Calculated properties

r2SCAN+U predicts that orthorhombic CoSc2IrO8 (Cmmm) has a nearest neighbours (Co–O) of 1.82 Å, a nearest neighbours (Ir–O) of 1.88 Å and a nearest neighbours (Sc–O) of 2.06 Å. r2SCAN+U gives MgZn4Co6O16 (Cm) a nearest neighbours (Co–O) of 1.83 Å, a nearest neighbours (Mg–O) of 1.84 Å and a nearest neighbours (Zn–O) of 1.87 Å. r2SCAN meta-GGA predicts that cubic CuSc5Se8 (F-43m) has a nearest neighbours (Cu–Se) of 2.46 Å and a nearest neighbours (Sc–Se) of 2.56 Å. r2SCAN meta-GGA gives cubic TiAu2Zn (Fm-3m) a nearest neighbours (Au–Zn) of 2.76 Å and a nearest neighbours (Ti–Au) of 2.76 Å. r2SCAN meta-GGA gives triclinic Rb2F13 (P-1) a nearest neighbours (F–F) of 1.42 Å and a nearest neighbours (Rb–F) of 2.82 Å. r2SCAN+rVV10 gives orthorhombic Ca11AlSb9 (Iba2) a nearest neighbours (Al–Sb) of 2.73 Å, a nearest neighbours (Sb–Sb) of 2.85 Å and a nearest neighbours (Ca–Sb) of 3.03 Å. r2SCAN+rVV10 predicts that YbUPo4 (Imm2) has a nearest neighbours (Po–Po) of 3.12 Å, a nearest neighbours (Yb–Po) of 3.13 Å and a nearest neighbours (U–Po) of 3.16 Å. r2SCAN meta-GGA gives hexagonal Y4InSnC2 (P-6m2) a nearest neighbours (Y–C) of 2.48 Å, a nearest neighbours (Y–Sn) of 3.35 Å and a nearest neighbours (Y–In) of 3.41 Å. r2SCAN meta-GGA gives tetragonal La4RhAg3 (P4/mmm) a nearest neighbours (La–Rh) of 3.11 Å and a nearest neighbours (La–Ag) of 3.27 Å. r2SCAN meta-GGA predicts that Sr5CaMg6 (Immm) has a nearest neighbours (Ca–Mg) of 3.49 Å and a nearest neighbours (Sr–Mg) of 3.56 Å. r2SCAN meta-GGA predicts that orthorhombic SrPtP (Pmc21) has a nearest neighbours (Pt–P) of 2.29 Å, a nearest neighbours (Sr–P) of 3.12 Å and a nearest neighbours (Sr–Pt) of 3.13 Å. r2SCAN+rVV10 gives monoclinic MnUSe4 (P2/m) a nearest neighbours (Mn–Se) of 2.56 Å and a nearest neighbours (U–Se) of 2.69 Å. r2SCAN+rVV10 predicts that InGaSn2S5 (Cmc21) has a nearest neighbours (Ga–S) of 2.24 Å, a nearest neighbours (In–S) of 2.59 Å and a nearest neighbours (Sn–S) of 2.65 Å. r2SCAN+rVV10 gives tetragonal Sr4Sb2N (I4/mmm) a nearest neighbours (Sr–N) of 2.52 Å and a nearest neighbours (Sr–Sb) of 3.36 Å. r2SCAN meta-GGA predicts that cubic NbPdCu4 (F-43m) has a nearest neighbours (Cu–Cu) of 2.39 Å, a nearest neighbours (Nb–Cu) of 2.80 Å and a nearest neighbours (Pd–Cu) of 2.80 Å. r2SCAN+rVV10 predicts that SnIrTe4 (C2/m) has a nearest neighbours (Ir–Te) of 2.66 Å and a nearest neighbours (Sn–Te) of 2.93 Å. r2SCAN+rVV10 predicts that Na2Ge2Se5 (Pna21) has a nearest neighbours (Ge–Se) of 2.28 Å and a nearest neighbours (Na–Se) of 2.90 Å. r2SCAN+rVV10 gives monoclinic C11H14ClNO2 (P21) a nearest neighbours (H–O) of 0.98 Å, a nearest neighbours (H–N) of 1.02 Å, a nearest neighbours (C–H) of 1.08 Å, a nearest neighbours (C–O) of 1.24 Å, a nearest neighbours (C–C) of 1.39 Å and a nearest neighbours (C–Cl) of 1.74 Å. r2SCAN meta-GGA gives monoclinic Y3Ni2Ga4 (C2/m) a nearest neighbours (Ni–Ga) of 2.44 Å, a nearest neighbours (Y–Ga) of 2.89 Å and a nearest neighbours (Y–Ni) of 2.92 Å. r2SCAN+U gives trigonal Ba3ScPu2O9 (P3m1) a nearest neighbours (Sc–O) of 2.08 Å, a nearest neighbours (Pu–O) of 2.12 Å and a nearest neighbours (Ba–O) of 2.96 Å. r2SCAN meta-GGA predicts that orthorhombic Ni2Cu2Zn7 (Imm2) has a nearest neighbours (Cu–Zn) of 2.43 Å and a nearest neighbours (Ni–Zn) of 2.45 Å. r2SCAN meta-GGA predicts that orthorhombic ScHfCo10 (Pmmm) has a nearest neighbours (Co–Co) of 2.36 Å, a nearest neighbours (Sc–Co) of 2.73 Å and a nearest neighbours (Hf–Co) of 2.74 Å. r2SCAN meta-GGA predicts that trigonal SrMgCo2Ge2 (P-3m1) has a nearest neighbours (Co–Ge) of 2.43 Å, a nearest neighbours (Mg–Co) of 2.60 Å and a nearest neighbours (Sr–Ge) of 3.25 Å. r2SCAN meta-GGA predicts that orthorhombic Ba5Mg2In (Pbam) has a nearest neighbours (Ba–In) of 3.49 Å and a nearest neighbours (Ba–Mg) of 3.74 Å.